Calculated properties

tetragonal InAlN₂ (I-42d, tetragonal), (110)-oriented surface, 10.1 Å thin film by DFT (PBEsol) => electron affinity (EA) 4.5 eV
α-MnTe (P63/mmc), (10-10) surface, 11.0 Å film by DFT (PBE) (remark: not the ground state) => DOS within ~0.2 eV of E_F 0.625 states/eV per atom, electron spin polarization in an energy window around E_F 10.94 %, highest spin magnetic moment among all atomic sites 3.877 μ_B